DFT results

formula; symmetry; case; method; remark; result
Hf2Si; I4/mcm; 0.2 at.% excess Si; RPBE + dilute-defect thermodynamics; the same calculation in r2SCAN missed its lab check on diffusion in compounds; in-plane (⟂ c) effective diffusion activation energy at 300 °C, Hf vacancy mechanism, including formation and migration terms 4.54 eV
ZnInGaO4 (IGZO); R3m, No. 160; Na_In; DD-RSH-CAM; the host's gap may be too wide; "(0/-) charge transition level above the VBM 1.62 eV; (0/-) charge transition level below the CBM 2.84 eV; (-/2-) charge transition level above the VBM 2.34 eV; (-/2-) charge transition level below the CBM 2.12 eV"
ZrO2 on Al2O3 (both amorphous); -; "O atom (bonded to 1 H at 1.00 Å and 2 Al at 1.80 to 1.82 Å; bonded to the added H; 2.9 Å into the amorphous Al2O3 from the interface) at interstitial H (charge +1; 2.2 Å into the amorphous Al2O3 from the interface) in a stack"; DFT-HSE06; "one small model of the interface; includes a wider rearrangement of the stack"; IAO atomic charge of oxygen in the electronic ground state -0.80 e
Si occupying a single Ta vacancy 1.2 Å below the TaSi2(10-12) surface with Si termination; -; Si relaxes off the site; RPBE on rescaled rev-vdW-DF2 geometries; the same calculation in rev-vdW-DF2 missed its lab check on pure metals; "Si_Ta defect formation energy with chemical potentials from solid Si and solid Ta 2.32 eV; segregation energy relative to the equivalent site 4.2 Å below the surface (negative if this site is favored) -1.58 eV"
In-Ga-Zn oxide (amorphous, 1:1:2 metal atomic ratio); -; "Zn atom (neighbours O at 1.81, 1.89 and 1.91 Å; nearest metal In at 2.99 Å; 3.75 Å from the defect) at an O vacancy holding one H (charge 0; as H on metal; the missing O was bonded to 3 In and 1 Zn; nearest metals Zn at 1.9 Å, In at 2.2 Å, In at 2.8 Å, In at 3.4 Å and Zn at 3.8 Å)"; HSE06 on r2SCAN geometries; "not checked against measurements; a learned potential made the glass; the isotropic part lacks core polarization; this form is never the stable one in HSE06"; "isotropic ⁶⁷Zn hyperfine coupling constant -17.4 MHz; principal value of A(⁶⁷Zn) with the smallest magnitude -13.6 MHz; principal value of A(⁶⁷Zn) with the second-largest magnitude -17.5 MHz; ⁶⁷Zn hyperfine principal value (largest in magnitude) -21.0 MHz"
HfCl4 on am-HfO2 with a surface OH concentration of 6.7×10¹⁴ cm⁻²; -; coverage 0.84 per nm², intact; HSE06-D3//r2SCAN+rVV10; "not checked against measurements; one small patch, and a learned potential made the glass"; adsorption energy (negative if bound) -3.03 eV
La4CoCd; F-43m, No. 216; r2SCAN structure; PBEsol + Boltzmann transport with a constant mean free path; not checked against measurements; "orbital MR (B ⊥ I, Bλ = 100 T nm, three-axis average) 3.9 %; orbital MR (B ⊥ I, Bλ = 1000 T nm, three-axis average) 92 %; orbital Δρ/ρ (B ∥ I, three-axis average, Bℓ = 100 T nm) 1.4 %; orbital Δρ/ρ (B ∥ I, three-axis average, Bℓ = 1000 T nm) 16 %"
CoCp adsorbed on Si-terminated CoSi2(111) precovered with 2.0 Co(Cp) per nm²; -; 1.49 nm² cell; rev-vdW-DF2; -; "net atoms-in-molecules (AIM) charge of the adsorbate 0.03 e; ΔΦ_ads -0.05 eV; highest harmonic vibrational frequency of the adsorbate 3149 1/cm"
CoSi (cobalt monosilicide); P2_13, No. 198; O_i, under 1 bar of O2, if no compound forms; RPBE on rescaled r2SCAN geometries; not checked against measurements; "log₁₀ solubility of O (O/host atomic ratio) at 100 °C -25.6; log₁₀ solubility of O (O/host atomic ratio) at 400 °C -16.4; log₁₀ solubility of O (O/host atomic ratio) at 800 °C -12.0"
hydroxylated α-cristobalite SiO2(101) (single silanols, 4.9 OH/nm²); -; "C atom (in a molecule with no bond to the surface; bonded to 2 H, C and Ru; one of 2 alike) of intact adsorbed (2,4-dimethylpentadienyl)(ethylcyclopentadienyl)ruthenium, coverage 0.61 per nm²"; PBEsol ΔSCF on r2SCAN+rVV10 geometries; its lab check passed, but had no case like this; C 1s core ionization energy (relative to the vacuum level of the surface with no adsorbate, calibrated using one experimental peak) 289.24 eV
Si(110) with adsorbed H covering the rest of the surface; -; band of the umbrella of SiH3 bonded to Si (one mode per cell) at the reacting site after the step Si2H6(g) → Si2H5* + H* (at two bonded surface atoms (bare Si and bare Si)), 1.3 nm² cell; DFT-PBEsol; "not checked against measurements; the product may have lower forms; rough, from few k-points"; absolute IR intensity A per cell (E ∥ surface, both directions summed) 280 km/mol
interstitial C at the (111) twin boundary in NiSi with the MnP structure; -; one solute atom per 1.14 nm²; DFT-r2SCAN; "not checked against measurements; the cut leaves faces that lie above the crystal's plain ones"; "Rice-Wang change in work of separation per solute atom, solute at its most stable site on either fracture surface (negative if embrittling) -0.70 eV; work of separation with solute minus that without, per area (solute at the most stable site of either fracture surface) -0.10 J/m2; ΔE_seg,surf vs interstitial site in bulk NiSi, most stable site on either fracture surface, negative if bound -2.39 eV"
amorphous In-Ga-Zn oxide (In:Ga:Zn = 2:2:1); -; O atom (bonded to 2 In, 1 Ga and 1 Zn at 1.85 to 2.17 Å), defect-free, quenched sample 4; r2SCAN with semicore states; "such values missed their lab check; a learned potential made the glass"; ¹⁷O C_Q 1.95 MHz
Ge (germanium); Fd-3m, No. 227; N interstitial at the 30° Shockley partial dislocation, Burgers vector 1/6⟨112⟩, line along ⟨110⟩, glide plane (111), core structure: glide set, with its core atoms paired along the line, one defect per 16.1 Å of line; HSE06 on r2SCAN geometries; "the same calculation in r2SCAN missed its lab check in Si; an electronic state is unsure"; binding energy to the dislocation in charge state -1 (positive = attractive) 1.65 eV
α-diarsenic triselenide; -; Mo_As, on the 4e site with 3 Se neighbours at a mean 2.43 Å; r2SCAN+rVV10 with HSE06 band edges; "a lower state may be missing; a charge may not be stable"; "maximum stable charge state, q_max 2 e; minimum stable charge state -2 e"
MoO2(C2H4)F* dissociation into MoO2F* and C2H4* on Mo(110); -; -; rev-vdW-DF2; this method puts whole depositions too far uphill; ΔE_rxn (species adsorbed separately) -0.21 eV
Pca2₁ HfO2 with 12.5% Sc on cation sites, compensated by vacancies on 3.12% of O sites; -; (001) film at -2% biaxial strain, one quasi-random Hf28Sc4O62 cell, single domain, axis 1 the long one and 3 along the polarization as counted from fluorite; DFT (LDA); not checked against measurements; d33,f (clamped film, out-of-plane) -1.45 pm/V
the gas-phase reaction InMe3(SMe2) → InMe3 + Me2S; -; -; PBE0-D3(BJ); -; "d(In-S) to the leaving ligand in the reactant 2.789 Å; Σ(Wiberg-Mayer bond orders) to the leaving ligand 0.38; relaxed force constant of the bond that breaks 37 N/m; net Bader charge on the leaving group in the reactant 0.10 e; electronic dissociation energy to unrelaxed fragments 68 kJ mol⁻¹"
Al substituting for Ni at the coincidence interface of NiAl(110) with bcc Ta(110); -; one antisite atom per 0.70 nm², matched at 2:3 surface cells, rotated by 0°, Ta strained by 0.1% and 0.1%; DFT-PBEsol; "the same calculation in r2SCAN missed its lab check; an idealized interface, with no sites tried inside the Ta; the conductor would break within itself first"; ΔW_sep (Rice–Wang) per antisite atom, antisite left on the Ta fracture surface, <0 embrittling -0.05 eV
gaseous Co(CO)2(NO)(CNMe); -; name: dicarbonyl(methyl isocyanide)(nitrosyl)cobalt; r2SCAN-D4//ωB97X-D3(BJ); not checked against measurements; "first adiabatic ionization energy 7.74 eV; adiabatic EA 0.80 eV; vertical electron detachment energy of the anion 1.49 eV"
uncovered (110) face of tungsten; -; "surface W atom (bonded to H and 10 W; level with the adsorbate-free surface's top heavy atom; one of 6 alike) beside reacted GeH4 (split into GeH (on W) and 3 × H (on W)), coverage 0.88 per nm²"; r2SCAN on r2SCAN+rVV10 geometries; other products may be lower; "ground-state QTAIM charge of W 0.07 e; q_Bader(W) with the core hole (hole charge included) -0.51 e; CLS_max − CLS_min for W 4f7/2 over like atoms (initial state) 0.09 eV"
gas-phase reaction BCl2(NHiPr) → BCl2 + NHiPr; -; -; a collision-limit estimate on ωB97M(2)//PBE0-D3(BJ); not checked against measurements; "maximum possible log10 k∞ at 200 °C, k∞ in s⁻¹ -41.5; maximum possible log10 k∞ at 300 °C, k∞ in s⁻¹ -30.7; maximum possible log10 k∞ at 400 °C, k∞ in s⁻¹ -23.1"
amorphous indium-gallium oxide (3:1 In:Ga); -; "O atom (bonded to 4 In; to 3 In and 1 Ga without the defect; 3.07 Å from the defect) at an O vacancy holding one H (charge -1; as H on metal; the missing O was bonded to 4 In; nearest metals Ga at 1.6 Å, In at 2.2 Å, In at 2.3 Å, In at 2.6 Å and In at 3.7 Å)"; DFT-r2SCAN; "such values missed their lab check; a learned potential made the glass; it may ionize in a larger cell; metals trap two of the electrons, and in HSE06 such forms are almost never as stable as charge +1; the sign means little, as η is near 1"; "¹⁷O C_Q -2.93 MHz; quadrupolar asymmetry parameter ηQ 0.99"
TiN(111) covered by 2/3 ML O + 1/3 ML OH, both on the N sites that continue the bulk lattice; -; "C atom (in C5H9N2, which has no bond to the surface; bonded to H, C and N; one of 2 alike) of reacted 1,3-dimethylimidazol-2-ylidene (turned into C5H9N2 (with H from the slab, with no bond to the surface)), coverage 1.08 per nm²"; r2SCAN ΔSCF on r2SCAN+rVV10 geometries; "not checked against measurements; an idealized termination; other products may be lower"; initial-state part of the C 1s shift (relative to C bonded to H, C and N in gaseous IMe, after adding the adsorbate-free surface's work function) 2.01 eV
antipolar orthorhombic (Pbca) ZrO2 with Y on 12.5% of the cation sites and compensating vacancies on 3.12% of the O sites, with the dopants clustered on neighbouring sites; -; stress-free, Zr28Y4O62 cell; HSE06 on r2SCAN+rVV10 geometries; "not checked against measurements; the polar phase is strongly distorted"; "energy of the highest filled state with respect to the polar Pca2_1 phase's, with the anions as the alignment reference 0.01 eV; ΔE_CBM vs polar Pca21 phase (anion alignment) -0.04 eV"
amorphous indium-zinc oxide (1:1 In:Zn); -; "In atom (with a share of the trapped electrons; neighbours O at 2.08, 2.15, 2.26 and 2.31 Å; nearest metal In at 2.87 Å; 2.76 Å from the defect) at interstitial H (charge -1; as a hydroxyl; nearest metals Zn at 2.5 Å, Zn at 2.6 Å, Zn at 2.7 Å, In at 2.8 Å and Zn at 3.0 Å)"; DFT-r2SCAN; "not checked against measurements; a learned potential made the glass; it may ionize in a larger cell; metals trap two of the electrons, and in HSE06 such forms are almost never as stable as charge +1; includes a lasting rearrangement of the glass; without the cell's charged background, about 0.2 eV higher per unit of positive charge; with the core hole its sign may differ"; "In 1s binding energy shift without final-state effects, relative to the In average in the defect-free film 0.15 eV; initial-state contribution to the In 1s binding energy shift, referenced to the same atom with no defect present 0.10 eV"
gas-phase reaction of MoCl4 with H2 giving the oxidative-addition product MoH2Cl4; -; -; transition-state theory with Eckart tunneling on PBE0-D3(BJ)//ωB97X-D3(BJ); "the same calculation in ωB97M-V missed its lab check on rates; part of the path wasn't followed, so the barrier may be higher; needs a change of spin, so may be far slower; may be far slower at low pressure"; "decadic logarithm of the infinite-pressure rate coefficient in cm³ s⁻¹ molecule⁻¹ for the singlet route at 100 °C -40.0; decadic logarithm of the infinite-pressure rate coefficient in cm³ s⁻¹ molecule⁻¹ for the singlet route at 200 °C -34.0; decadic logarithm of the infinite-pressure rate coefficient in cm³ s⁻¹ molecule⁻¹ for the singlet route at 300 °C -30.2; decadic logarithm of the infinite-pressure rate coefficient in cm³ s⁻¹ molecule⁻¹ for the singlet route at 400 °C -27.4"
reaction Al3Sc(s) + AlI3(g) → ScI3(s) + 4 Al(s); -; -; rev-vdW-DF2; this method missed its lab check, putting depositions too far uphill; "ΔE_elec of reaction -1.68 eV; reaction free energy at 200 °C with each gas at 1 bar -0.82 eV; reaction free energy at 300 °C with each gas at 1 bar -0.65 eV; reaction free energy at 400 °C with each gas at 1 bar -0.49 eV"
Si3N4 (amorphous, with F and NH, rearranged); -; one impact of a neutral 25 eV Ar atom, incident along the normal, aimed at a point 0.1 Å from the middle of the widest gap between the top atoms, on a line that passes 0.24 Å from H 1.7 Å below the top and 0.37 Å from N 2.5 Å below the top, slab at 0 K, at the moment of the greatest force on the projectile; PBEsol on r2SCAN geometries; "not checked against measurements; one trajectory, not a mean; a learned potential made the glass"; potential energy change ΔE_pot from the resting slab and far-off projectile 7.65 eV
non-crystalline ZrO2; -; reaction Zr-O + NH3 → Zr-NH2 + H-O of one molecule with one Zr-O bond, at one 2.18 Å bond picked for a low product, with the attacked Zr bonded to 6 O, and the leaving O to 4 Zr at angles of 100°, 103° and 106° to the bond; PBE0-D3(BJ) on r2SCAN+rVV10 geometries; "the same calculation in r2SCAN+rVV10 missed its lab check on reaction energies; a learned potential made the glass; other bonds change too; the search is unsure in glasses with a metal; the attacked bond doesn't fully break"; net reaction energy E_rxn (reference: molecule in vacuum and empty glass matrix, negative values favorable) -0.13 eV
In-Ga-Zn oxide (amorphous, 4:2:3 metal atomic ratio); -; O atom (bonded to 2 In and 1 Zn at 1.94 to 2.16 Å), defect-free, quenched sample 1; HSE06 on r2SCAN geometries; "such values missed their lab check; a learned potential made the glass; the sign means little, as η is near 1"; ¹⁷O C_Q 3.16 MHz
single-layer MoS2 with 11.5 adsorbed F atoms per nm²; -; 1.40 nm² cell; r2SCAN+rVV10; "a rebuilt layer, which a real surface needn't reach; from a provisional projection; its electronic state is in doubt"; "mean ICOHP per F–Mo bond for added F coordinated to 1 Mo and lying more than 0.6 Å below at least one of them -6.01 eV; mean fluorine–molybdenum bond order from ICOBI for added fluorine that is 1-fold coordinated by molybdenum and sits over 0.6 Å below at least one of those atoms 0.78"